DFT (PBEsol) gives monoclinic Bi3CuO6 (110) in P2/m, no. 10 (film thickness 9.5 Å) a conduction band minimum below the vacuum level of 5.04 eV.
HISS+SOC gives the (110) surface of Sr2AuSb in Fm-3m (5.5 Å film) a conduction band minimum below the vacuum level of 2.53 eV.